Simulation summary

## Y3Sb2Te (Immm)
r2SCAN+rVV10, with independent particles results
extinction coefficient k of the film at 248 nm: 2.17
film refractive index at 248 nm: 2.28

## LaHg2 (P6/mmm)
r2SCAN+D4, with independent particles results
extinction coefficient k of the film at 248 nm: 2.12
film refractive index at 248 nm: 1.46

## Sc7BCl12 (R3)
r2SCAN with the gap of HSE06, with independent particles results
extinction coefficient k of the film at 248 nm: 0.51
film refractive index at 248 nm: 2.02

## NaFeW2O8 (P2/c)
r2SCAN+U with the gap of HSE06, with independent particles results
extinction coefficient k of the film at 248 nm: 0.58
film refractive index at 248 nm: 2.70

## CdI2-type HfTe2
r2SCAN+D4, with independent particles results
extinction coefficient k of the film at 248 nm: 1.78
film refractive index at 248 nm: 2.54

## Sb4Se2S (R-3m)
r2SCAN+D4, with independent particles results
extinction coefficient k of the film at 248 nm: 2.68
film refractive index at 248 nm: 1.08

## Ni4SnAs3 (P-6m2)
r2SCAN, with independent particles results
extinction coefficient k of the film at 248 nm: 2.65
film refractive index at 248 nm: 1.63

## HfNb2C2 (Immm)
r2SCAN, with independent particles results
extinction coefficient k of the film at 248 nm: 2.49
film refractive index at 248 nm: 2.48